First-principles data

We ran HSE on Ag1 Bi11 O28 Ta4 (P1) and found that its net magnetic moment μ is 0.00 μ_B/atom. When Na1 Sr1 Zn6 Zr2 (R3m) is calculated with r2SCAN+rVV10, the net magnetic moment μ is 0.00 μ_B/atom. We ran r2SCAN+rVV10 on Ge2 Sc1 (Cmcm) and found that its net magnetic moment μ is 0.00 μ_B/atom. We ran HSE on Ca1 Cu2 O4 (I41/a) and found that its net magnetic moment μ is 0.00 μ_B/atom.